First-principles data

## MgZn2S3 (No. 119), [001], [110] shear strain component = +2.25%
GW (G₀W₀@r2SCAN) results
calculated minimum vertical band gap: 3.929 eV